According to r²SCAN-D4/SMD//B3LYP-D4 with no outer waters, the reaction of [MoOF3(HF)(H2O)] with HF in water to give [MoF5(H2O)] and H2O (remark: not checked against measurements, and ωB97M-V/SMD's mean absolute error on binding constants is 8.1 log units) has a logarithm of the equilibrium constant (log_10 K) at 25 °C of -2.3. At the LDA level, wurtzite-type AlN with indium on 16.7% of the cation sites, filling adjoining basal planes sequentially (supercell of Al40In8N48, σij = 0 for all components) (remark: not checked against measurements) shows a cell parameter a of 3.151 angstrom and a c-axis lattice parameter of 5.098 angstrom. According to HSE06 on r²SCAN geometries, a Ga atom (neighbours O at 1.80, 1.83, 1.85 and 1.86 Å; nearest metal Ga at 2.99 Å; 3.25 Å from the defect) at an O vacancy (charge +1; the missing O was bonded to 3 Ga; nearest metals Ga at 1.9 Å, Ga at 2.2 Å, Ga at 2.3 Å, Ga at 3.3 Å and Ga at 3.4 Å) in Ga2O3 in the amorphous state (remark: not checked against measurements; a learned potential made the glass; this method's Ga and In couplings were 30 to 70% too small in two measured radicals; the isotropic part lacks core polarization; this form is never the stable one in HSE06) has a ⁶⁹Ga Fermi-contact hyperfine constant of -15.8 MHz, a smallest-magnitude principal value of the ⁶⁹Ga hyperfine tensor of -14.7 MHz, a gallium-69 principal hyperfine parameter A of intermediate magnitude of -16.3 MHz and a principal ⁶⁹Ga HFCC (largest in magnitude) of -16.5 MHz. According to r²SCAN, wurtzite ZnO with Be on 25% of the cation sites ((0001) film at -3% biaxial strain, one quasi-random Zn36Be12O48 cell, single domain) (remark: not checked against measurements) has a piezoelectric coefficient e31 of -0.91 C m⁻², a piezoelectric coefficient e15 of -0.58 C m⁻² and a piezoelectric stress constant e31,f of a clamped thin film of -1.11 C m⁻².